First-principles data

Crystal; Symmetry; experiment; Theory; ε_s
A-type praseodymium(III) oxide; P-3m1; static permittivity 14.9 (hexagonal, bulk value); r2SCAN; 20.9